rev-vdW-DF2 gives Al(iPr-amd)I2 adsorbed on Al-terminated θ-CuAl2(001) (iPr-amd: N,N'-diisopropylacetamidinate) (remark: some starts fell apart, so it may be short-lived) a nearest surface Cu distance from adsorbate Al of 2.58 Å, a shortest Al_ads–Al_surf distance of 2.80 Å, a nearest surface Al distance from adsorbate C of 2.21 Å, a nearest surface Al distance from adsorbate N of 1.94 Å, a nearest surface Al distance from adsorbate I of 2.83 Å and an intra-adsorbate Al–C bond length of 2.55 Å.